Simulation summary

Zr2AgAl (I4/mmm) was studied in DFT-r2SCAN, where its interband contribution to ε<sub>2</sub> at 0.5 eV equals 68, its interband contribution to ε<sub>2</sub> at 0.75 eV equals 40, its interband contribution to ε<sub>2</sub> at 1 eV equals 27, its interband contribution to ε<sub>2</sub> at 1.25 eV equals 22, its interband contribution to ε<sub>2</sub> at 1.5 eV equals 15 and its interband contribution to ε<sub>2</sub> at 2 eV equals 13.

Within DFT-r2SCAN, TaRh<sub>4</sub>Pt<sub>7</sub> (P-1, No. 2) is found to have an average partial charge on tantalum by Bader partitioning of 1.83 e, an average partial charge on rhodium by Bader partitioning of 0.12 e and an average partial charge on platinum by Bader partitioning of -0.33 e.

Within DFT-r2SCAN, Zr<sub>3</sub>Zn<sub>5</sub> (Amm2, No. 38) is found to have a Fermi-level density of states of 0.49 per eV per atom.

HfTiMnRu (F-43m, No. 216) was studied in r2SCAN with spin–orbit coupling, where its orbital magnetic moment of hafnium with spins along the a axis equals -0.018 μB, its orbital magnetic moment of titanium with spins along the a axis equals -0.020 μB, its orbital magnetic moment of manganese with spins along the a axis equals 0.011 μB and its orbital magnetic moment of ruthenium with spins along the a axis equals 0.014 μB.

Within r2SCAN+rVV10, AmAtF (P4/nmm, No. 129) is found to have a calculated min. direct gap of 0.88 eV and a calculated band-gap energy (incl. SOC) of 0.24 eV.

Ca<sub>3</sub>Au<sub>2</sub>Zn (P4/mmm, No. 123) was studied in DFT-r2SCAN, where its DOS at the Fermi level (SOC included) equals 0.53 per eV per atom.

AsOF (P2<sub>1</sub>, No. 4) was studied in r2SCAN+rVV10, where its electron effective mass along a equals 0.90 m_e, its electron m* (∥ b) equals 1.2 m_e and its out-of-plane (⊥ ab) electron effective mass m* equals 5.0 m_e.

Within r2SCAN+rVV10, Tl4Nd3DyS8 (R-3m) is found to have a NN Dy–S separation of 2.77 Å, a NN Nd–S separation of 2.83 Å and a NN Tl–S separation of 3.21 Å.

Within DFT-r2SCAN, monoclinic LiYO2 (P21/c) is found to have a DOS effective mass m<sub>d</sub>* of the conduction band of 0.50 m_e, an effective density of states for electrons at T = 300 K of 8.9e+18 cm^-3, an energy distance from the lowest conduction band to the next of 1.06 eV, an effective mass of holes of 1.9 m_e, a valence-band density-of-states effective mass of 5.8 m_e and a hole effective density of states (Nv) at 300 K of 3.5e+20 cm^-3.

Sc4SiC2S (P-6m2) was studied in DFT-r2SCAN, where its Sc 3d contribution to N(E<sub>F</sub>) in states per eV per Sc atom equals 0.066, its Si 3p contribution to N(E<sub>F</sub>) in states per eV per Si atom equals 0.35, its C 2p contribution to N(E<sub>F</sub>) in states per eV per C atom equals 0.009 and its S 3p contribution to N(E<sub>F</sub>) in states per eV per S atom equals 0.003.

CaRhGa<sub>4</sub> (Pmma, No. 51) was studied in DFT-r2SCAN, where its main component V<sub>zz</sub> of the EFG tensor at Ca equals -1.99 ×10²¹ V/m², its quadrupole asymmetry parameter for calcium equals 0.91, its size of the Ca NMR quadrupolar coupling C<sub>Q</sub> equals 1.97 MHz, its highest Ca NQR frequency equals 0.384 MHz, its main component V<sub>zz</sub> of the EFG tensor at Rh equals 0.79 ×10²¹ V/m² and its quadrupole asymmetry parameter for rhodium equals 0.08.

BaPtAuBi<sub>2</sub> (P2<sub>1</sub>/m, No. 11) was studied in r2SCAN+rVV10, where its calculated electronic band gap equals 0.00 eV.